Calculated properties

Task: estimate the CCSD(T)//ωB97X-D3(BJ) result for dissociative electron attachment to gas-phase InCl2(NH2) yielding Cl⁻ and InCl(NH2) (remark: not checked against measurements).
Answer: E_th (thermochemical, 0 K) 0.33 eV

Task: estimate the DFT-PBEsol result for SrSnO3 perovskite ((001) film, -1% epitaxial strain, P21/m structure) (remark: not checked against measurements).
Answer: lowest optical phonon frequency ω(Γ) for the 20-atom cell with no LO-TO correction 94 1/cm and max. optical phonon freq. at Γ (20-atom cell, no NAC) 727 1/cm

Q: What does HSE06-D3(BJ)//r2SCAN+rVV10 give for the reaction Li* + F* + H(Me2amd)(g) → Li vacancy + Li(Me2amd)(g) + HF(g) (Me2amd = N,N'-dimethylacetamidinate) at a top Li atom (originally bonded to 5 F) on LiF(100) (1.18 nm² cell) (remark: r2SCAN+rVV10 missed its lab check on which materials etch)?
A: The ΔE_rxn per atom removed (overall reaction) is 4.61 eV.

Task: estimate the LAK on r2SCAN geometries result for a Ga atom (bonded to 5 O at 1.83 to 2.20 Å) in amorphous In-Ga oxide (In:Ga = 1:1) (defect-free, quenched sample 3) (remark: such values missed their lab check; a learned potential made the glass).
Answer: ⁷¹Ga quadrupolar coupling constant C_Q -17.8 MHz

Task: estimate the DFT-r2SCAN result for a Zn atom (neighbours O at 1.87, 1.91 and 1.96 Å; nearest metal Ga at 3.02 Å; 2.51 Å from the defect) at an O vacancy holding one H (charge 0; as H on metal; the missing O was bonded to 2 Ga and 1 Zn; nearest metals Ga at 1.9 Å, Zn at 2.5 Å, Ga at 2.7 Å, Zn at 3.1 Å and Zn at 3.2 Å) in amorphous 1:1:2 indium-gallium-zinc oxide (remark: not checked against measurements; a learned potential made the glass; the isotropic part lacks core polarization; this form is never the stable one in HSE06).
Answer: isotropic part of the ⁶⁷Zn hyperfine interaction 21.9 MHz, smallest-magnitude principal value of the ⁶⁷Zn hyperfine tensor 18.5 MHz, ⁶⁷Zn hyperfine coupling A_yy (intermediate-magnitude principal value) 20.1 MHz and principal ⁶⁷Zn HFCC (largest in magnitude) 27.0 MHz

Task: estimate the DFT-r2SCAN result for a single N vacancy at the (0001) growth fault (I1) in InN in #186 (charge state +1) (remark: not checked against measurements).
Answer: dopant segregation energy at the site closest to the fault plane, taken from the side of the polar fault with the lower dopant energy, negative values meaning segregation is favored 0.047 eV and minimum segregation energy over sites near the planar fault, for the side of the polar fault on which the defect has the lower energy, negative if bound to the fault 0.000 eV

Task: estimate the rev-vdW-DF2//r2SCAN+rVV10 result for the removal of one surface atom as Al(g) on clean Al(100) surface after uptake of 12.6 F atoms/nm² (periodic surface cell, 1.27 nm² in area) (remark: not checked against measurements; a rebuilt layer, which a real surface needn't reach; an upper bound).
Answer: minimum removal energy over the sites sampled, any ligands coming from the surface 3.80 eV

Q: What does HSE06+rVV10 on r2SCAN+rVV10 geometries give for single Re atom on free-standing monolayer 1H-MoS2 with a V_MoS3 vacancy complex (one Mo and three neighbouring S, cut from the upper face) (remark: the same calculation in r2SCAN+rVV10 missed its lab check)?
A: The relative energy of the deepest site (zero: adatom on pristine sheet) is -6.64 eV.

Task: estimate the LAK + defect scattering theory result for a chlorine-on-copper substitution (Cl(Cu)) in Cu3Al in #59 (Cu(2b) site, setting with a < b) (remark: not checked against measurements).
Answer: isotropic average of the dilute-limit defect resistivity per at.% 15.5 μΩ cm per at.%

Q: What does PBEsol + Boltzmann transport with a constant mean free path give for Sc3OsC4 in #12 (r²SCAN geometry, b < c < a setting) (remark: the same calculation in r2SCAN missed its lab check; may not be converged; so anisotropic that a polycrystal's value can lie far from the mean)?
A: The direction-averaged ordinary low-field Hall coefficient R_H at 295 K (negative for electrons) is -1.28 ×10⁻¹⁰ m³/C.

Task: estimate the DFT-r2SCAN result for a single Sn impurity in carbon-doped silicon oxide (SiCOH) with 25% CH2 bridging (charge state +2, averaged over the lowest-energy site in each cell) (remark: the glass is a bond-switching model).
Answer: net atomic charge of Sn from Bader analysis 1.55 e and M_tot 0 μB

Task: estimate the B2GP-PLYP-D3(BJ)//ωB97X-D3(BJ) result for the gas-phase dissociative ionization e⁻ + SiH(NCO) → SiH + NCO⁺ + 2 e⁻ (remark: not checked against measurements).
Answer: E_th (thermochemical, 0 K) 16.50 eV

Task: estimate the optB88-vdW//rev-vdW-DF2 result for the reaction Ru(acac)* + O* → Ru* + CH3C(O)2CHC(CH3)O* on Ru(10-11) (acac: acetylacetonate) (remark: this method puts whole depositions too far uphill; close to its periodic image, so may depend on the cell's size).
Answer: ΔE of reaction with adsorbates at infinite separation 0.75 eV

Task: estimate the DFT (LDA) result for wurtzite GaN alloyed with Zn and Hf at 12.5% and 12.5% of the cation sites, respectively (zero pressure, single Ga36Zn6Hf6N48 SQS realization, uniform (no nucleation or domain walls) switching through the layered hexagonal structure) (remark: the same calculation in r2SCAN+rVV10 missed its lab check; real films switch at far lower fields).
Answer: intrinsic switching field from the maximum slope of the energy path, forward 25.5 MV/cm and homogeneous-switching coercive field from the path's steepest slope, backward 26.8 MV/cm

Task: estimate the DFT-r2SCAN result for Mo migration by the vacancy mechanism in Mo2N in I41/amd (self-diffusion).
Answer: defect-induced volume change upon relaxation, lowest-energy state -2.0 Å^3 and relaxation volume at the saddle point 1.1 Å^3

Task: estimate the B2GP-PLYP-D3(BJ)//ωB97X-D3(BJ) result for the gas-phase dissociation GaCl → Ga + Cl (remark: not checked against measurements).
Answer: D_0 4.74 eV

Q: What does r2SCAN+rVV10 give for the reaction SiH2Cl2(g) → SiH2Cl* + Cl* (dissociative adsorption; the two halves go to the two atoms of one dimer) at whichever two nearby dimer atoms give the lowest path (bare Si and bare Si) on clean Si(001)-(2×1) under −1.5% biaxial strain (slab model with a 2.29 nm² lateral cell) (remark: not checked against measurements)?
A: The binding energy before reaction (negative if bound) is -0.46 eV and the reaction energy from separated reactants to product is -2.30 eV.

Q: What does r2SCAN ΔSCF on r2SCAN+rVV10 geometries give for a P atom (in Cl2P; bonded to 2 Cl, and to 2 Si of the surface) of reacted PCl3 (split into Cl2P (on Ni and Si) and Cl (on Si)) on pristine NiSi(010) in the Pnma setting with b as the smallest lattice parameter (adsorbate coverage of 0.89 per nm²) (remark: its lab check passed, but had no case like this; the thin slab distorts; the surface is metastable, as it has a lower form; other products may be lower)?
A: The binding energy E_b of the phosphorus 2p3/2 level with respect to the Fermi energy after calibration to one experimental line is 131.20 eV.

Task: estimate the r2SCAN+rVV10 on rev-vdW-DF2 geometries result for an ordered monolayer of the amine C18H39N (R-NH2 → RNH2*, R = octadecyl) on bare W(110) (remark: this kind of calculation missed its lab check).
Answer: grafting density σ with minimum energy per molecule (σ = 3.54, 4.04 or 4.72) 3.54 molecules/nm²

Q: What does RPBE + Boltzmann transport give for A15 Mo3Sn in Pm-3n (remark: the same calculation in r2SCAN missed its lab check)?
A: The λ_mfp at 295 K, from ρλ/ρ_e-ph is 5.09 nm and the current-weighted electron mean free path at 295 K is 5.25 nm.

Q: What does HSE06 on r2SCAN+rVV10 geometries give for a vacuum-separated HfO2 (001) slab containing 4 cation planes and constructed from the non-centrosymmetric orthorhombic structure (space group Pca2_1) (polar axis: c, substitution: O → 2 F, substitutions per face per cell: 2, cell area: 26 Å², face labels: by as-cut polarization) (remark: not checked against measurements; the film left that phase as it relaxed, and what it became depends on the search; rough, as the bare film leaves this phase)?
A: The reaction energy relative to the bare film per O replaced by 2 F, consuming HF and releasing H2O (negative if favorable) is -2.401 eV.

Q: What does DFT-r2SCAN give for an O atom (bonded to 2 Ga and 1 Zn at 1.82 to 1.97 Å) (the lower in coupling of 2 such) in amorphous 1:3:2 indium-gallium-zinc oxide (defect-free quenched configuration #5) (remark: such values missed their lab check; a learned potential made the glass)?
A: The oxygen-17 quadrupolar coupling C_Q is 4.14 MHz and the quadrupole asymmetry parameter η is 0.63.

Q: What does DFT-HSE06 give for wurtzite Al0.67Sc0.33N with Ca on 8.33% of the cation sites and Hf on 8.33% of the cation sites (stress-free, one quasi-random Al24Sc16Hf4Ca4N48 cell) (remark: not checked against measurements)?
A: The lattice parameter a is 3.388 Å and the cell parameter c is 4.972 Å.

Q: What does rev-vdW-DF2//r2SCAN+rVV10 give for the reaction Ru(C6H6)(chd) → Ru(C6H6)* + chd (Ru(C6H6)(chd) = (benzene)(1,3-cyclohexadiene)ruthenium) at a full inhibitor layer of acetic acid (bound by AcOH + OH* → C2H3O2* + H2O; 3.4 per nm²), less one molecule per cell, on amorphous SiO2 with 4.1×10¹⁴ OH/cm² (1.45 nm² of surface per supercell) (remark: not checked against measurements; from a constrained structure, not a true saddle; one patch of a glass that a learned potential made; the constraint may raise the top; the slab has a lower form; the true top may be higher)?
A: The ΔE‡ relative to the separated reactants is 2.54 eV, the activation energy E_a referenced to the adsorbed state is 3.22 eV and the inhibitor-induced shift in transition-state energy (inhibited minus uninhibited surface, each at its best site) is 1.82 eV.